We ran r2SCAN on a Ga atom (bonded to 4 O; 3.40 Å from the defect) at interstitial H (charge -1; as H on metal; nearest metals In at 1.8 Å, In at 2.0 Å, In at 3.3 Å, Zn at 3.4 Å and Ga at 3.4 Å) in amorphous InGaZnO4 of low density (5.53 g/cm³) (remark: not checked against measurements; a learned potential made the glass; usually not the lowest form at this charge; without the cell's charged background, about 0.2 eV higher per unit of positive charge; with the core hole its sign may differ) and found that its Ga 1s binding energy shift in the initial-state approximation, relative to the Ga mean in the pristine film is -0.54 eV and its initial-state ΔBE(Ga 1s) vs. the same atom without the defect is -0.18 eV.